Simulation summary

Compound; Symmetry; System; Functional; Average DOS within approximately ±0.4 eV of the Fermi level [states/eV per atom]
Zr6C2N; P-31m; Hf substituting for Zr, 1 in 18; DFT (PBEsol); 0.832
orthorhombic ordered Ba0.5Ca0.5Au5; Pmmm, #47; neutral O at an interstitial site (O_i), 24-atom host supercell; r2SCAN meta-GGA; 0.278